DFT results

| Compound | Symmetry | Theory | V/N [Å³/atom] |
|---|---|---|---|
| BePuF5 | C2/c | r²SCAN | 16.8 |